Computed values

At the PBEsol ΔSCF on r2SCAN+rVV10 geometries level, an F atom (bonded to W, and to Zr of the surface; one of 3 alike) of intact adsorbed WF6 on bare monoclinic ZrO2(-111) (coverage 0.75 per nm²) (remark: its lab check passed, but had no case like this; at best metastable, as a reacted form is lower) shows a F 1s binding energy (referenced to the vacuum level of the adsorbate-free surface, calibrated to one measured line) of 690.86 eV.
At the rev-vdW-DF2 level, Rh(PF3)2* on Rh(100) (remark: a ligand is bound by another atom than usual) shows a shortest bond from adsorbate Rh to surface Rh of 2.54 Å, a minimum bond length from adsorbed-species phosphorus to surface rhodium of 2.27 Å, a d_Rh–F of the adsorbed species of 2.33 Å and a r_max(F–P), adsorbate-internal bonds of 1.70 Å.
According to PBEsol on HSE06 geometries, C on O's site with added H (charge +7; 2.9 Å into the amorphous InGa3Zn2O8 from the interface; nearest its centre are O at 0.9 Å, C at 1.5 Å and H at 1.5 Å) in a stack of amorphous HfO2 on amorphous InGa3Zn2O8 (remark: atoms' shifts narrowly missed their lab check; one small model of the interface; includes a wider rearrangement of the stack; an unsure alignment; atoms move off their sites) has an initial-state O 1s XPS shift produced by the defect at a single atomic site 0.9 Å from its center of 1.28 eV, an initial-state O 1s XPS shift produced by the defect at a single atomic site 1.8 Å from its center of 1.52 eV, an initial-state O 1s XPS shift produced by the defect at a single atomic site 1.9 Å from its center of 3.26 eV, an initial-state Ga 2p XPS shift produced by the defect at a single atomic site 2.0 Å from its center of 1.33 eV, an initial-state O 1s XPS shift produced by the defect at a single atomic site 2.6 Å from its center of 2.44 eV and an initial-state Ga 2p XPS shift produced by the defect at a single atomic site 2.7 Å from its center of 0.85 eV.
According to DLPNO-CCSD(T)/CBS//B3LYP-D4 plus ωB97M-V/SMD solvation, Si–H cleavage through NH3-assisted water attack on SiH3-H in aqueous solution (3 additional explicit water molecules, 1 M etchant, associative pathway, not the lowest path found) (remark: this method missed its lab check) has a maximum Gibbs energy rise from the reactants or any minimum to a later transition state at 25 °C of 105.1 kJ mol⁻¹.
At the HSE06 ΔSCF on r2SCAN geometries level, the titanium–vacancy complex (Ti_In–V_In) in c-In2O3 (charge -2, on the In site with 6 O at 2.18 Å and the In site with 6 O at 2.13 to 2.23 Å, atom: Ti with 6 O at 1.82 to 2.23 Å, part of the defect) (remark: such values missed their lab check, which had only other elements) shows a Ti 2p core-level shift with respect to Ti_In in the +1 charge state of -1.37 eV.
At the r2SCAN+rVV10//rev-vdW-DF2 level, the dissociation of Mo(NH)(PF3)* into Mo(PF3)* and NH* on Mo/N-terminated β-Mo2N(001) (remark: this method puts whole depositions too far uphill) shows a ΔE_r (each adsorbed species calculated separately) of 0.60 eV.
At the LC-ωPBE-D3(BJ)/SMD//B3LYP-D4 with no outer waters level, the aqueous conversion of [In(C3H4N2)2(OH)(H2O)3]²⁺ (octahedral, singlet, ligand bound by 2 ring N, protonated at ring N ×2) to [In(C3H4N2)2(OH)(H2O)4]²⁺ (pentagonal bipyramidal, singlet, ligand bound by 2 ring N, protonated at ring N ×2) (balanced by liquid water; ligand, in any protonation state: pyrazole) (remark: not checked against measurements) shows a ΔG° at 25 °C of 25.9 kJ mol⁻¹.
According to RPBE//rev-vdW-DF2, the reaction 11/3 Al(CH3CH(CH2)CH3)3(g) + 1/2 [NiCl2]2(g) → NiAl3(s) + 2/3 AlCl3(g) + 11 CH3C(CH2)CH3(g) + 11/2 H2(g) (remark: this method missed its lab check, putting depositions too far uphill) has an E_elec(products) − E_elec(reactants) of 0.91 eV, a Gibbs reaction energy at 200 °C, all gases at 1 bar each of -9.57 eV, a Gibbs reaction energy at 300 °C, all gases at 1 bar each of -11.43 eV and a Gibbs reaction energy at 400 °C, all gases at 1 bar each of -13.28 eV.
According to PBEsol, a single Mn adatom on Ir(110) (remark: the same calculation in r2SCAN+rVV10 missed its lab check on metal adatoms) has an energy of adsorption from the free atom (negative for stable adsorption) of -5.051 eV.
According to HSE06 at r2SCAN's lattice, substitutional beryllium on the gallium site in zinc-blende GaP (F-43m) (defect with full tetrahedral symmetry, q = -1) has a mean Be–P distance over 4 neighbors of the defect Be atom in a 64-site cell with one k-point of 2.211 Å.
According to LAK on r2SCAN geometries, a Ga atom (bonded to 5 O; 3.39 Å from the defect) at an O vacancy holding one H (charge -1; as H on metal; the missing O was bonded to 1 In and 3 Ga; nearest metals Ga at 1.4 Å, Ga at 2.0 Å, Ga at 2.3 Å, In at 3.1 Å and Ga at 3.3 Å) in amorphous In-Ga-O with In:Ga = 1:2 (remark: such values missed their lab check; a learned potential made the glass; metals trap two of the electrons, and in HSE06 such forms are almost never as stable as charge +1) has a C_Q (e²qQ/h) of ⁷¹Ga of 18.0 MHz.
At the transition-state theory with Eckart tunneling on r2SCAN-D4//ωB97X-D3(BJ) level, the protolysis reaction WCl6(g) + (CH3)3CNH2(g) → W((CH3)3CNH)Cl5(g) + HCl(g) (remark: the same calculation in ωB97M-V missed its lab check on rates) shows a log₁₀ of the rate coefficient in cm³ molecule⁻¹ s⁻¹ at 100 °C in the high-pressure limit of -27.3, a log₁₀ of the rate coefficient in cm³ molecule⁻¹ s⁻¹ at 200 °C in the high-pressure limit of -24.7, a log₁₀ of the rate coefficient in cm³ molecule⁻¹ s⁻¹ at 300 °C in the high-pressure limit of -23.0 and a log₁₀ of the rate coefficient in cm³ molecule⁻¹ s⁻¹ at 400 °C in the high-pressure limit of -21.8.
At the r2SCAN level, anatase TiO2 (I41/amd) with Ce on 1.56% of the Ti sites (4.6×10²⁰ cm⁻³) (periodic array of neutral dopants, at the undoped r2SCAN lattice, site symmetry -42m) (remark: not checked against measurements) shows a mean Ce nearest-neighbour bond length of 2.163 Å, a smallest interatomic separation between Ce and its nearest neighbors (NN) of 2.123 Å, a longest Ce nearest-neighbor bond length of 2.242 Å, an off-site displacement of the cerium atom of 0.00 Å and an average bond length of the replaced host atom before doping of 1.951 Å.
At the r2SCAN+rVV10//rev-vdW-DF2 level, AlBrCl adsorbate on D0₂₃-type ZrAl3(110), Al termination (remark: the same calculation in rev-vdW-DF2 missed its lab check) shows a formation energy referenced to solid Al and gas-phase HBr, HCl and H2 of -3.58 eV.
According to transition-state theory with Eckart tunneling on PW6B95-D3(BJ)//ωB97X-D3(BJ), the gas-phase protolysis TaH3Cp2 + HBr → TaH2Cp2Br + H2 (remark: the same calculation in ωB97M-V missed its lab check on rates) has a log₁₀ of the rate coefficient in cm³ molecule⁻¹ s⁻¹ at 100 °C in the high-pressure limit of -18.5, a log₁₀ of the rate coefficient in cm³ molecule⁻¹ s⁻¹ at 200 °C in the high-pressure limit of -17.1, a log₁₀ of the rate coefficient in cm³ molecule⁻¹ s⁻¹ at 300 °C in the high-pressure limit of -16.3 and a log₁₀ of the rate coefficient in cm³ molecule⁻¹ s⁻¹ at 400 °C in the high-pressure limit of -15.6.
According to r2SCAN, Mo_Ni at the CSL interface between NiAl(110) and bcc Ta(110) (most compressed Ni site, 0.70 nm² per solute atom, 2:3 surface-cell supercell match, 0° in-plane twist, strain of 0.1% and 0.1% applied to Ta) (remark: not checked against measurements; an idealized interface, with no sites tried inside the Ta) has a segregation energy E_seg (zero: solute substituting in bulk NiAl, negative: bound) of 0.01 eV.